Cu diffusion along the Σ13 (510)[001] symmetric tilt grain boundary in fcc Al / r2SCAN (remark: this method missed its lab check) / migration barrier of the pair of substitutional Cu and a vacancy on Al sites (along [001]): 0.87 eV / migration barrier of the pair of substitutional Cu and a vacancy on Al sites (along [1-50]): 1.44 eV / migration barrier of the Cu interstitial or interstitialcy (along [001]): 0.39 eV